According to HSE06, the (101̄0) surface of CrLaTeO₆ (P3̄1c) (Cr (out of CrTe) termination above a half-occupied layer of O, a half-occupied layer of O, Te (out of CrTe) and La₂O₄, from the bulk band edges) has an E_vac − E_VBM of 6.70 eV.
According to r²SCAN, the (1 1 0) surface of Tc₇U₄Ge₆ (Im3̄m) (a half-occupied layer of Tc termination above U₂TcGe₂) has a work function φ of 3.59 eV.
At the r2SCAN with HSE06 band edges level, a Va_Si center in ordered Ge₀.₃₁₂₅Si₀.₆₈₇₅ (P1) (position 1a, x/a = 1.0, y/b = 0.5, z/c = 0.5) (remark: further charges may be stable) shows an acceptor ionization energy (0/−) of 0.82 eV and a (0/−) CTL below the CBM of 0.26 eV.
At the HSE06 level, the (101̄1) surface of hexagonal CrSi₂ (Si termination above CrSi, from the bulk band edges) shows an E_vac − E_CBM of 3.43 eV.
At the DD-RSH-CAM level, interstitial H in PKU-5 (Al4B6O15) shows a (+/−) CTL above the VBM of 5.87 eV and a (+/−) CTL below the CBM of 4.56 eV.
According to r²SCAN, Sn at infinite dilution in hcp Ti (remark: it replaces Ti) has a heat of solution with respect to the pure elemental solute of -1.01 eV, a dissolution enthalpy under solute-saturated conditions of 0.36 eV, a volume change of the host lattice of 3.3 Å³ per solute atom and a binding energy E_b of the most strongly bound adjacent solute–vacancy pair of 0.23 eV.
According to r²SCAN, the (101̄0) surface of AgLaO₂ (P6₃/mmc) (AgO₂ termination above 2 La, from the bulk band edges) has an E_vac − E_CBM of 2.22 eV.
According to r²SCAN, Ag migration by the interstitial mechanism in Al2O3 (corundum, charge +1) (remark: this method missed its lab check) has a hopping barrier within the (0 0 1) plane of 1.48 eV.
At the r²SCAN level, the (101̄1) surface of TaTiC₂ (R3̄m) (a half-occupied layer of Ti termination above C) shows an isotropic surface stress f (tensile positive) of 0.3 N/m.
According to r2SCAN with HSE06 band edges, a Eu_Zn center in ordered Mg₀.₅Zn₀.₅S (P4̄m2) (growth conditions most conducive to defect formation) has a defect formation energy at the valence band maximum (q = +1) of 0.16 eV and a defect formation energy at the valence band maximum (q = 0) of 1.31 eV.
At the r2SCAN+U level, the (0 1 1) surface of CrSrP₂O₇ (P2₁/c) (Sr termination above a half-occupied layer of O, Cr and O) shows a vertical relaxation of surface strontium (negative towards the centre of the slab) of -0.55 Å.
At the r²SCAN level, the (0 0 1) surface of K₂ZnN₄H₈ (P1̄) (H termination above H) shows a vertical relaxation of surface hydrogen (negative towards the centre of the slab) of 0.01 Å.
At the r2SCAN with HSE06 band edges level, a Va_O center in ordered Ba₀.₅Ca₀.₅Ga₂O₄ (Imm2) (Wyckoff position 4d (0, 0.33, 0.08), growth conditions most favorable for the defect) (remark: further charges may be stable) shows a defect formation energy at the valence band maximum (q = +2) of -4.67 eV, a defect formation energy at the valence band maximum (q = +1) of -1.60 eV and a defect formation energy at the valence band maximum (q = 0) of 0.51 eV.
According to r2SCAN+rVV10 with HSE06 band edges, Ta on Hf's site in 1T-HfS2 (P-3m1) (remark: further charges may be stable) has a (+/0) CTL above the VBM of 1.19 eV and a donor ionization energy (+/0) of 0.67 eV.
At the r2SCAN+rVV10 level, a random substitutional alloy of Ga₀.₈₆₇Au₀.₁₃₃Sb (F4̄3m) (remark: Its Au was calculated without spin, though such an ion may have a moment. In our three tests the state with spin was the lower, so these values may be a wrong state's) shows a mean nearest-neighbour Ga–Sb distance of 2.64 Å and a mean nearest-neighbour Au–Sb distance of 2.65 Å.
According to r2SCAN with HSE06 band edges, an Oᵢ center in InLa₃O₆ (Cmc2₁) has a (2+/+) CTL above the VBM of 0.65 eV, a (2+/+) CTL below the CBM of 3.63 eV, a (+/0) CTL above the VBM of 0.91 eV, a donor ionization energy (+/0) of 3.37 eV, a (0/2−) CTL above the VBM of 2.08 eV and a (0/2−) CTL below the CBM of 2.20 eV.
At the r2SCAN+rVV10 with HSE06 band edges level, interstitial Ga in In2GaF5 (C2/c) shows a (3+/+) CTL above the VBM of 0.64 eV, a (3+/+) CTL below the CBM of 2.28 eV, a (+/0) CTL above the VBM of 1.96 eV, a donor ionization energy (+/0) of 0.95 eV, an acceptor ionization energy (0/−) of 2.01 eV and a (0/−) CTL below the CBM of 0.90 eV.
According to HSE06, the (0 0 1) surface of ordered AgInSe₁.₅S₀.₅ (C2) (Ag termination above Se, from the bulk band edges) has an E_vac − E_VBM of 5.98 eV.
At the r2SCAN with HSE06 band edges level, an Oᵢ center in cubic perovskite ZrBaO₃ (growth conditions most conducive to defect formation) (remark: further charges may be stable) shows a defect formation energy at the valence band maximum (q = 0) of 2.08 eV, a defect formation energy at the valence band maximum (q = -1) of 4.73 eV and a defect formation energy at the valence band maximum (q = -2) of 7.15 eV.
According to HSE06, Si_B–Si_B in cubic BAs has a (2+/+) CTL above the VBM of 1.45 eV, a (2+/+) CTL below the CBM of 0.38 eV, a (+/0) CTL above the VBM of 1.48 eV and a donor ionization energy (+/0) of 0.34 eV.
According to r²SCAN, VNb₃Se₆ (P6₃22) has a nearest-neighbour V–Se distance of 2.55 Å and a nearest-neighbour Nb–Se distance of 2.60 Å.
According to r²SCAN, the (101̄2) surface of WInLaO₆ (P3̄1c) (O termination above 2 O) has a specific surface energy of 0.80 J m⁻².
At the HSE06 level, the (0 0 1) surface of NpCs₃O₂Cl₄ (C2/c) (a half-occupied layer of Cs termination above CsOCl, from the bulk band edges) shows an E_vac − E_VBM of 5.25 eV.
At the r2SCAN with HSE06 band edges level, a P_S center in ordered BeSe₀.₅S₀.₅ (I4̄2d) (growth conditions most conducive to defect formation) shows a formation energy for E_F in the middle of the band gap of 0.63 eV.
At the r2SCAN+rVV10 with HSE06 band edges level, a Va_H center in C₄H₆N₇NaO₂ (P2₁/c) (on the 4e position, fractional coordinates 0.49, 0.59, 0.25) shows a ZPL (h⁺ capture at q = 0) of 2.76 eV, a Franck-Condon shift d_FC for capture of a hole by a center of charge 0 of 2.08 eV, a mean energy of the phonons coupled to hole capture by a centre of charge 0 of 99 meV, a lower-bound estimate of the Huang–Rhys parameter S for hole trapping in charge state 0 of 21.0 and a classical energy barrier for hole capture by multiphonon emission at charge 0 of 0.06 eV.
According to HSE06, the (0 1 1) surface of TaNd₃O₇ (C222₁) (O termination above O, O and 2 O, from the bulk band edges) (remark: 4f levels left out) has an E_vac − E_VBM of 6.91 eV.
According to r2SCAN+rVV10 with HSE06 band edges, a Cr_In center in InCdPSe (R3m) (remark: further charges may be stable) has a (+/0) CTL above the VBM of 0.41 eV, a donor ionization energy (+/0) of 0.95 eV, an acceptor ionization energy (0/−) of 1.27 eV and a (0/−) CTL below the CBM of 0.09 eV.
At the r²SCAN level, the (101) surface of Zn2SnSiP4 (I-4) (ending in half a plane of Zn over P, from the bulk band edges) shows an E_vac − E_VBM of 5.17 eV.
At the r²SCAN level, the (101̄0) surface of jeremejevite Al₆B₅O₁₅F₃ (a half-occupied layer of F termination above 2 O) shows an energy of filled surface states above the top of the valence band of 1.17 eV, an offset of the empty surface band minimum below the bulk CBM of 0.60 eV and an isotropic surface stress f (tensile positive) of 2.1 N/m.
According to r²SCAN, the (1 0 1̄) surface of FeYSi₂ (P2₁/m) (Y termination above Fe) has a specific surface energy of 1.71 J m⁻².
At the r2SCAN+rVV10 level, the (1 1 0) surface of ordered MgSe₀.₇₅S₀.₂₅ (Pmn2₁) (MgS termination above MgSe) shows a vertical relaxation of surface sulfur (negative towards the centre of the slab) of 0.02 Å and a vertical relaxation of surface magnesium (negative towards the centre of the slab) of -0.44 Å.
At the r²SCAN level, the (0 0 1) surface of ZnPtSr (Pnma) (Zn termination above Pt) shows a work function φ of 3.58 eV.